PBEsol ΔSCF on r2SCAN+rVV10 geometries run on (111)-oriented TiN with O on every N site of the next growth layer and H attached to one of every three such O atoms, C atom (bonded to 3 H and C; one of 3 alike) of intact adsorbed AlEt3, coverage 1.08 × 10¹⁴ cm⁻² (remark: not checked against measurements; an idealized termination; the hole is probably overscreened in this small cell) finished: core-level C 1s binding-energy shift (relative to C bonded to 3 H and C in gaseous AlEt3, after adding the adsorbate-free surface's work function) = -2.24 eV
B3LYP-D4/C-PCM run on third intermediate in the aqueous cleavage of the Si-N bond of Si(OH)3-NH2 (a cluster model of silicon nitride) by F⁻, 1 further explicit water, etchant at 1 mol/L, associative path; at this point: adduct finished: Si–N distance to the leaving group = 2.036 angstrom, Si–F bond distance (new bond) = 1.750 angstrom, ∠(new ligand–central atom–leaving group) = 169 °